| Formula | System | lab value | Theory | Remark | Computed minimum vertical band gap [eV] |
|---|---|---|---|---|---|
| rock-salt MgO | ε_[110] = -0.8%, uniaxial | unstrained MgO (NaCl type, Fm-3m): band gap 8.0 eV | GW (G0W0@r2SCAN) | - | 7.786 |
| rhombohedral BaTiO3 | at 10 GPa | BaTiO3 (tetragonal, P4mm) at ambient pressure: smallest direct gap 3.05 eV (single crystal, 298 K, from k^2 extrapolation, optical absorption edge) | vdW-DF2 | doubtful: the cell's symmetry or starting geometry may have kept it from a lower structure | 1.918 |